First-principles data

formula	space group	theory	K_0 [GPa]
ZrNi4Au	F-43m	DFT-r2SCAN	202